{"formula": "rhombohedral BaSbO3", "sg": "R-3", "case": "on the lattice of BaBiO3", "xc": "GGA-PBEsol", "lowest optical phonon frequency at Γ (imaginary shown as negative) [cm-1]": 29.42}
{"formula": "tetragonal Ni2CuSn intermetallic", "sg": "I4/mmm", "xc": "GGA-PBEsol", "lowest optical phonon frequency at Γ (imaginary shown as negative) [cm-1]": 149.4}
{"formula": "rhombohedral Zr3Te5Se", "sg": "R3", "xc": "r²SCAN+D3(BJ)", "lowest optical phonon frequency at Γ (imaginary shown as negative) [cm-1]": 68.03}
{"formula": "orthorhombic NiIr3Co4 intermetallic", "sg": "C222", "xc": "PET-OMat-S (machine-learned potential)", "lowest optical phonon frequency at Γ (imaginary shown as negative) [cm-1]": 92.62}
{"formula": "rhombohedral barium lutetium oxide Ba3Lu4O9", "sg": "R32", "case": "+1.8% shear strain between [11-20] and [1-100]", "xc": "r²SCAN", "lowest optical phonon frequency at Γ (imaginary shown as negative) [cm-1]": 24.62, "ε∞ (isotropic average)": 4.024, "orientationally averaged refractive index in the long-wavelength limit": 2.006}
{"formula": "rhombohedral Ba2GaAl intermetallic", "sg": "R3m", "xc": "GGA-PBEsol", "lowest optical phonon frequency at Γ (imaginary shown as negative) [cm-1]": 52.11}
{"formula": "tetragonal silver bismuth gallium selenide Ag2BiGaSe4", "sg": "I-4", "case": "on the lattice of Ag2InGaSe4", "xc": "r²SCAN", "lowest optical phonon frequency at Γ (imaginary shown as negative) [cm-1]": -28.38}
{"formula": "Zn3SeTe2", "sg": "P3m1", "xc": "GGA-PBEsol", "lowest optical phonon frequency at Γ (imaginary shown as negative) [cm-1]": 38.23}
{"formula": "HfWGa4", "sg": "F-43m", "xc": "PET-OMat-S (machine-learned potential)", "lowest optical phonon frequency at Γ (imaginary shown as negative) [cm-1]": -40.40}
{"formula": "delafossite CuInO2", "case": "-0.75% uniaxial strain along [11-20]", "xc": "GGA-PBEsol", "lowest optical phonon frequency at Γ (imaginary shown as negative) [cm-1]": 125.2}
{"formula": "trigonal Ta2TiSi2C5", "sg": "P3m1", "case": "-4.5% biaxial strain in the (11-20) plane", "xc": "PET-OMAD-S (machine-learned potential)", "lowest optical phonon frequency at Γ (imaginary shown as negative) [cm-1]": 59.69}
{"formula": "tetragonal In2AlNP2", "sg": "I-4m2", "xc": "PET-OMAD-S (machine-learned potential)", "lowest optical phonon frequency at Γ (imaginary shown as negative) [cm-1]": 89.70}
{"formula": "tetragonal ZrNbSn intermetallic", "sg": "I4/mmm", "case": "+3% biaxial strain in the (110) plane, other dimensions held", "xc": "GGA-PBEsol", "lowest optical phonon frequency at Γ (imaginary shown as negative) [cm-1]": 79.97}
{"formula": "cubic CsPN2", "sg": "Fd-3m", "xc": "PET-OMat-S (machine-learned potential)", "lowest optical phonon frequency at Γ (imaginary shown as negative) [cm-1]": 142.6}
{"formula": "TaGe2", "sg": "P6222", "xc": "rev-vdW-DF2", "lowest optical phonon frequency at Γ (imaginary shown as negative) [cm-1]": 70.31}
{"formula": "rock-salt HfC", "sg": "Fm-3m", "case": "+1% biaxial strain in the (111) plane", "xc": "PET-OMAD-S (machine-learned potential)", "lowest optical phonon frequency at Γ (imaginary shown as negative) [cm-1]": 378.6}
{"formula": "cubic cesium indium bismuth chloride Cs2InBiCl6", "sg": "Fm-3m", "xc": "SevenNet-0+D3(BJ) (machine-learned potential)", "lowest optical phonon frequency at Γ (imaginary shown as negative) [cm-1]": -43.58}
{"formula": "K2Mg2Si2O7", "sg": "P-31m", "xc": "GGA-PBEsol", "lowest optical phonon frequency at Γ (imaginary shown as negative) [cm-1]": 126.1}
{"formula": "tetragonal TaAgZnIn intermetallic", "sg": "P4mm", "case": "on the lattice of ZrAgZnIn", "xc": "GGA-PBEsol", "lowest optical phonon frequency at Γ (imaginary shown as negative) [cm-1]": 67.56}
{"formula": "trigonal cesium zinc bismuth fluoride CsZnBiF6", "sg": "P312", "case": "-1% biaxial strain in the (10-10) plane", "xc": "r²SCAN", "lowest optical phonon frequency at Γ (imaginary shown as negative) [cm-1]": -59.16, "ε∞ (isotropic average)": 2.220, "orientationally averaged refractive index in the long-wavelength limit": 1.490}
{"formula": "monoclinic Ba2BiTaO6", "xc": "GGA-PBEsol", "lowest optical phonon frequency at Γ (imaginary shown as negative) [cm-1]": 61.90, "ε∞ (isotropic average)": 5.680, "orientationally averaged refractive index in the long-wavelength limit": 2.383}
{"formula": "monoclinic Zn4Hg2Se2TeS3", "sg": "C2", "xc": "GGA-PBEsol", "lowest optical phonon frequency at Γ (imaginary shown as negative) [cm-1]": 26.22}
{"formula": "monoclinic W2MoS5Te", "sg": "Cm", "xc": "GFN1-xTB (tight binding)", "lowest optical phonon frequency at Γ (imaginary shown as negative) [cm-1]": 86.97}
{"formula": "monoclinic Na4H4TeS3", "sg": "Cm", "xc": "HSE", "remark": "doubtful: two programs disagree under PBEsol", "lowest optical phonon frequency at Γ (imaginary shown as negative) [cm-1]": -250.7}
{"formula": "cubic Ag3TeO4F", "sg": "P-43m", "xc": "HISS", "lowest optical phonon frequency at Γ (imaginary shown as negative) [cm-1]": 49.76}
{"formula": "tetragonal MoCuAl2 intermetallic", "sg": "P4/mmm", "xc": "LDA", "lowest optical phonon frequency at Γ (imaginary shown as negative) [cm-1]": 165.3}
{"formula": "tetragonal ZrVW2 intermetallic", "sg": "P4/mmm", "case": "on the lattice of NbVW2", "xc": "HSE12", "lowest optical phonon frequency at Γ (imaginary shown as negative) [cm-1]": 72.87}
{"formula": "rhombohedral Be2Zn3S3Se2", "sg": "R3m", "xc": "GGA-PBEsol", "lowest optical phonon frequency at Γ (imaginary shown as negative) [cm-1]": 47.12, "ε∞ (isotropic average)": 6.192, "orientation-averaged phonon thermal conductivity at 300 K [W/(m·K)]": 18.32, "lattice thermal conductivity perpendicular to the c axis at 300 K [W/(m·K)]": 21.44, "average κL at 300 K (isotopically pure) [W/(m·K)]": 19.67, "orientationally averaged refractive index in the long-wavelength limit": 2.488}
{"formula": "tetragonal copper aluminum bromide CuAlBr4", "sg": "I-4", "xc": "SOGGA", "lowest optical phonon frequency at Γ (imaginary shown as negative) [cm-1]": 43.32}
{"formula": "trigonal BaTiP2S8", "sg": "P-3", "case": "+1.5% biaxial strain in the (0001) plane", "xc": "GGA-PBEsol", "lowest optical phonon frequency at Γ (imaginary shown as negative) [cm-1]": 50.91}
{"formula": "monoclinic ZnWO4", "case": "-1% uniaxial strain along [010]", "xc": "r²SCAN", "lowest optical phonon frequency at Γ (imaginary shown as negative) [cm-1]": 88.55}
{"formula": "YRuSi", "sg": "P4/nmm", "xc": "PET-OMat-S (machine-learned potential)", "lowest optical phonon frequency at Γ (imaginary shown as negative) [cm-1]": 119.0}